Computed values

| crystal | system | method | remark | result |
|---|---|---|---|---|
| SiO2 (amorphous, 4.1 surface OH per nm²) | surface O atom (bonded to H and Si, and to Hf of the adsorbate; 0.6 Å below the adsorbate-free surface's top heavy atom) beside intact adsorbed Hf(OEt)4, adsorbed at a surface density of 0.34 × 10¹⁴ per cm² | HSE06 ΔSCF on r2SCAN+rVV10 geometries | its lab check passed, but had no case like this; one small patch, and a learned potential made the glass; the surface is metastable, as it has a lower form; at best metastable, as a reacted form is lower | O 1s binding energy (referenced to the vacuum level of the adsorbate-free surface, calibrated to one measured line) 539.40 eV; O 1s chemical shift referenced to the substrate's own O 1s line 1.23 eV |
| Si(100)-(2×1):H,OH with one of each on every dimer and all OH along the same edge of the row | O atom (in C4H12O4Ti; bonded to C and Ti, and to Si of the surface) of reacted Ti(OMe)4 (turned into C4H13O5Ti (with OH from the slab, on Si)), adsorbed at a surface density of 0.85 × 10¹⁴ per cm² | PBEsol ΔSCF on r2SCAN+rVV10 geometries | its lab check passed, but had no case like this; the surface is metastable, as it has a lower form; other products may be lower | O 1s binding energy (referenced to the vacuum level of the adsorbate-free surface, calibrated to one measured line) 537.04 eV |
| OH-terminated m-HfO2(-111) (terminal OH: 2.3 nm⁻², bridging OH: 2.3 nm⁻²) | O atom (in C4H13N2OZr; bonded to H and Zr) of the adsorbed product of the step O-Zr(NMe2)3* + H2O → O-Zr(NMe2)2(OH)* + HNMe2 (earlier: Zr(NMe2)4 binds at O-H and loses NMe2 as HNMe2), adsorbed at a surface density of 0.76 × 10¹⁴ per cm² | HSE06 ΔSCF on r2SCAN+rVV10 geometries | its lab check passed, but had no case like this; the product may have lower forms | O 1s binding energy (referenced to the vacuum level of the adsorbate-free surface, calibrated to one measured line) 536.61 eV; O 1s chemical shift referenced to the substrate's own O 1s line 1.42 eV |
| Al2O3 (amorphous, 7.2 surface OH per nm²) | O atom (bonded to C and Hf, and to Al of the surface) of intact adsorbed Hf(OtBu)4, adsorbed at a surface density of 0.45 × 10¹⁴ per cm² | PBEsol ΔSCF on r2SCAN+rVV10 geometries | its lab check passed, but had no case like this; one small patch, and a learned potential made the glass; the surface is metastable, as it has a lower form; partly dissociated, with a bond stretched by over 18%; a bond of the surface opens | O 1s binding energy (referenced to the vacuum level of the adsorbate-free surface, calibrated to one measured line) 536.39 eV; O 1s chemical shift referenced to the substrate's own O 1s line 0.35 eV |
| bare Ir(111) | O atom (in C5H7O2; bonded to C, and to Ir of the surface; O-C 1.26 Å, O-surface Ir 2.16 Å) of the adsorbed product of the step Cu(acac)2 → Cu(acac)* + acac*, coverage 0.98 per nm² | RPBE ΔSCF on r2SCAN+rVV10 geometries | its lab check passed, but had no case like this; the product may have lower forms | O 1s BE (vs. EF, one-point calibration to experiment) 530.98 eV |
| bare hexagonal La2O3(0001) | surface O atom (bonded to 2 La, and to C of the adsorbate; 1.6 Å above the adsorbate-free surface's top heavy atom) beside reacted hexafluorobutadiene (split into 3 × F (on La) and C4F3 (on La and O)), coverage 0.83 per nm² | PBEsol ΔSCF on r2SCAN+rVV10 geometries | its lab check passed, but had no case like this; other products may be lower; a little less sure, as it converged slowly | O 1s binding energy (referenced to the vacuum level of the adsorbate-free surface, calibrated to one measured line) 537.74 eV |
| SnO2(110) (rutile, clean surface) | O atom (in CHO2; bonded to C, and to Sn of the surface; one of 2 alike) of reacted HCOOH (split into CHO2 (on Sn) and H (on O)), adsorbed at a surface density of 0.78 × 10¹⁴ per cm² | PBEsol ΔSCF on r2SCAN+rVV10 geometries | its lab check passed, but had no case like this; other products may be lower | O 1s binding energy (referenced to the vacuum level of the adsorbate-free surface, calibrated to one measured line) 538.77 eV; O 1s chemical shift referenced to the substrate's own O 1s line 1.94 eV |
| hydroxylated (-111) face of monoclinic-phase ZrO2 bearing 4.5 bridging OH groups per square nanometer | surface O atom (bonded to H and Zr, and to Cl of the adsorbate; 0.9 Å above the adsorbate-free surface's top heavy atom) beside intact adsorbed Cl2, adsorbed at a surface density of 0.75 × 10¹⁴ per cm² | PBEsol ΔSCF on r2SCAN+rVV10 geometries | its lab check passed, but had no case like this; at best metastable, as a reacted form is lower; a bond of the surface opens; less sure, as electrons probably drifted into a level that the hole pulls down | O 1s binding energy (referenced to the vacuum level of the adsorbate-free surface, calibrated to one measured line) 536.63 eV; O 1s chemical shift referenced to the substrate's own O 1s line 1.80 eV |
| β-Si3N4(0001) termination carrying 6.0 NH2 + 6.0 NH per nm² | O atom (in a molecule with no bond to the surface; bonded to H and C; donating an H bond to O) of intact adsorbed 2,2,6,6-tetramethyl-3,5-heptanedione (enol), adsorbed at a surface density of 0.67 × 10¹⁴ per cm² | PBEsol ΔSCF on r2SCAN+rVV10 geometries | its lab check passed, but had no case like this | O 1s binding energy (referenced to the vacuum level of the adsorbate-free surface, calibrated to one measured line) 537.65 eV |
| hydroxylated (010) surface of β-Ga2O3 with OH densities of 5.8 nm⁻² (terminal) and 5.8 nm⁻² (bridging) | surface O atom (bonded to H and Ga, and to Zr of the adsorbate; 0.2 Å below the adsorbate-free surface's top heavy atom; one of 2 alike) beside the adsorbed product of the step O-H* + ZrCl4 → O-ZrCl3* + HCl, adsorbed at a surface density of 0.73 × 10¹⁴ per cm² | PBEsol ΔSCF on r2SCAN+rVV10 geometries | its lab check passed, but had no case like this; the product may have lower forms | O 1s binding energy (referenced to the vacuum level of the adsorbate-free surface, calibrated to one measured line) 537.17 eV; O 1s chemical shift referenced to the substrate's own O 1s line 1.40 eV |
| hydroxylated wurtzite ZnO(0001), with 5.6 bridging OH per nm² | surface O atom (bonded to H and 2 Zn; accepting an H bond from O; 0.2 Å above the adsorbate-free surface's top heavy atom; one of 2 alike) beside reacted GaEt3 (split into C4H10Ga (on O) and C2H5 (on Zn)), coverage 0.92 per nm² | HSE06 ΔSCF on r2SCAN+rVV10 geometries | its lab check passed, but had no case like this; the slab has an unscreened polarization field; the slab's own field lowers the top's lines by roughly 0.2 eV against the substrate's; other products may be lower | O 1s binding energy (referenced to the vacuum level of the adsorbate-free surface, calibrated to one measured line) 534.38 eV; O 1s chemical shift referenced to the substrate's own O 1s line 1.27 eV |
| clean anatase TiO2(101) | O atom (bonded to H and O; donating an H bond to O) of intact adsorbed H2O2, adsorbed at a surface density of 0.86 × 10¹⁴ per cm² | PBEsol ΔSCF on r2SCAN+rVV10 geometries | less sure, as electrons probably drifted into a level that the hole pulls down | O 1s binding energy (referenced to the vacuum level of the adsorbate-free surface, calibrated to one measured line) 538.92 eV; O 1s chemical shift referenced to the substrate's own O 1s line 3.25 eV |
| clean Ti(0001) surface | O atom (in C2H3O; bonded to C, and to 3 Ti of the surface) of reacted acetic acid (split into C2H3O (on Ti) and OH (on Ti)), adsorbed at a surface density of 0.84 × 10¹⁴ per cm² | PBEsol ΔSCF on r2SCAN+rVV10 geometries | its lab check passed, but had no case like this; other products may be lower | O 1s BE (vs. EF, one-point calibration to experiment) 532.38 eV |
| HfO2 (amorphous) contacted on both sides by Ti3AlC(001) | O atom (bonded to 2 Hf at 1.91 to 1.99 Å with an angle of 122°; 2.2 Å from the defect's centre; 2.3 Å into the amorphous HfO2 from the electrode's outer plane) at a Ti vacancy (in the electrode's outer plane) in a stack | LAK ΔSCF on r2SCAN geometries | atoms' shifts narrowly missed their lab check; one small model of the interface; the stack's own moments are left out; the oxide's binding energies are probably too high | Fermi-level-referenced O 1s binding energy (calibrated with one measured line) 530.86 eV |
| TiN(001)–amorphous Al2O3–TiN(001) junction with O added at an areal density of 5.2 nm⁻² | added O atom (bonded to 6 Ti at 2.17 to 2.21 Å; 4.3 Å into the electrode from the electrode's outer plane) at O on N's site (4.3 Å into the electrode from the electrode's outer plane) in a stack | LAK ΔSCF on r2SCAN geometries | atoms' shifts narrowly missed their lab check; one small model of the interface; the stack has a lower, rebuilt form | Fermi-level-referenced O 1s binding energy (calibrated with one measured line) 531.57 eV |
| clean GaN(10-10) slab | O atom (bonded to O, and to Ga of the surface) of intact adsorbed O3, adsorbed at a surface density of 1.01 × 10¹⁴ per cm² | PBEsol ΔSCF on r2SCAN+rVV10 geometries | its lab check passed, but had no case like this; at best metastable, as a reacted form is lower; less sure, as electrons probably drifted into a level that the hole pulls down | O 1s binding energy (referenced to the vacuum level of the adsorbate-free surface, calibrated to one measured line) 536.72 eV |
| TaN(001)–amorphous SiO2–TaN(001) junction with O added at an areal density of 4.0 nm⁻² | O atom (bonded to 1 Si at 1.66 Å and 1 Ta at 1.92 Å with an angle of 141°; 2.7 Å from the defect's centre; 2.2 Å into the amorphous SiO2 from the electrode's outer plane) at interstitial N (2.0 Å into the amorphous SiO2 from the electrode's outer plane) in a stack | r2SCAN ΔSCF | atoms' shifts narrowly missed their lab check; one small model of the interface; atoms move off their sites; the oxide's binding energies are probably too high | Fermi-level-referenced O 1s binding energy (calibrated with one measured line) 530.59 eV |
| AlN (10-10) face with all top aluminum sites singly occupied by OH and all top nitrogen sites singly occupied by hydrogen | surface O atom (bonded to Al, and to W of the adsorbate; level with the adsorbate-free surface's top heavy atom) beside intact adsorbed WF6, adsorbed at a surface density of 1.08 × 10¹⁴ per cm² | PBEsol ΔSCF on r2SCAN+rVV10 geometries | its lab check passed, but had no case like this; the surface is metastable, as it has a lower form; partly dissociated, with a bond stretched by over 18%; at best metastable, as a reacted form is lower; a bond of the surface opens | O 1s binding energy (referenced to the vacuum level of the adsorbate-free surface, calibrated to one measured line) 536.49 eV |
| Cl-terminated Si0.5Ge0.5(100)-(2×1) (one Cl per dimer atom) | O atom (in O3Ru; bonded to Ru, and to 2 Si of the surface) of reacted RuO4 (split into O2Ru (on Ge and Si), O (on Ge and Si) and O (on Si)), adsorbed at a surface density of 0.82 × 10¹⁴ per cm² | HSE06 ΔSCF on r2SCAN+rVV10 geometries | its lab check passed, but had no case like this; one random arrangement of the alloy; other products may be lower | O 1s binding energy (referenced to the vacuum level of the adsorbate-free surface, calibrated to one measured line) 537.94 eV |
| p(2×2)-O/Pt(111) (0.25 ML, fcc hollow) | surface O atom (bonded to H and Pt; 0.9 Å above the adsorbate-free surface's top heavy atom) beside the adsorbed product of the step Pt(MeCp)Me3 → C9H15Pt* + H* (Pt(MeCp)Me3 dissociates at a C-H bond of the ring's methyl), adsorbed at a surface density of 0.94 × 10¹⁴ per cm² | RPBE ΔSCF on r2SCAN+rVV10 geometries | its lab check passed, but had no case like this; the program warned about the relaxation's electronic state; the product may have lower forms | O 1s BE (vs. EF, one-point calibration to experiment) 529.62 eV |
| InGaZnO4 (amorphous, 6.9 surface OH per nm²) | surface O atom (bonded to 2 Ga, and to Sn of the adsorbate; 1.6 Å below the adsorbate-free surface's top heavy atom) beside the adsorbed product of the step O-SnBr3* + H2O → O-SnBr2(OH)* + HBr (earlier: SnBr4 binds at O-H and loses Br as HBr), adsorbed at a surface density of 0.86 × 10¹⁴ per cm² | r2SCAN ΔSCF on r2SCAN+rVV10 geometries | its lab check passed, but had no case like this; one small patch, and a learned potential made the glass; the surface is metastable, as it has a lower form; the product may have lower forms | O 1s binding energy (referenced to the vacuum level of the adsorbate-free surface, calibrated to one measured line) 535.62 eV; O 1s chemical shift referenced to the substrate's own O 1s line 1.07 eV; initial-state O 1s chemical shift referenced to the substrate signal 0.58 eV; final-state component of the O 1s CLS (referenced to the substrate line) 0.49 eV |
| clean Cu2O(111) slab | surface O atom (bonded to 3 Cu, and to Si of the adsorbate; 0.3 Å above the adsorbate-free surface's top heavy atom) beside reacted Si2Cl6 (split into Cl4Si2 (on Cu and O) and 2 × Cl (on Cu)), adsorbed at a surface density of 0.81 × 10¹⁴ per cm² | HSE06 ΔSCF on r2SCAN+rVV10 geometries | its lab check passed, but had no case like this; another termination may be more stable; the surface is metastable, as it has a lower form; other products may be lower; less sure, as electrons probably drifted into a level that the hole pulls down | O 1s binding energy (referenced to the vacuum level of the adsorbate-free surface, calibrated to one measured line) 536.18 eV; O 1s chemical shift referenced to the substrate's own O 1s line 0.51 eV |
| clean W(110) surface | O atom (in CH3O; bonded to C, and to W of the surface) of reacted Si(nPr)(OMe)3 (split into C5H13O2Si (on W) and CH3O (on W)), adsorbed at a surface density of 0.67 × 10¹⁴ per cm² | PBEsol ΔSCF on r2SCAN+rVV10 geometries | its lab check passed, but had no case like this; other products may be lower | O 1s BE (vs. EF, one-point calibration to experiment) 531.21 eV |
| monoclinic HfO2(001) between TiN(111) electrodes | O atom (bonded to 2 Hf at 2.15 to 2.17 Å and 3 Ti at 2.15 to 2.42 Å; 3.1 Å from the defect's centre; 1.4 Å outside the electrode's outer plane) at interstitial N (1.4 Å outside the electrode's outer plane) in a stack | LAK ΔSCF on r2SCAN geometries | atoms' shifts narrowly missed their lab check; one small model of the interface; the oxide's binding energies are probably too high | Fermi-level-referenced O 1s binding energy (calibrated with one measured line) 531.76 eV |
| 2×1-reconstructed Ge(100) slab with both atoms of every dimer singly Cl-terminated | O atom (in O4Ru; bonded to Ru, and to 2 Ge of the surface) of reacted RuO4 (inserted into a surface bond), adsorbed at a surface density of 0.78 × 10¹⁴ per cm² | r2SCAN ΔSCF on r2SCAN+rVV10 geometries | its lab check passed, but had no case like this; other products may be lower | O 1s binding energy (referenced to the vacuum level of the adsorbate-free surface, calibrated to one measured line) 537.06 eV |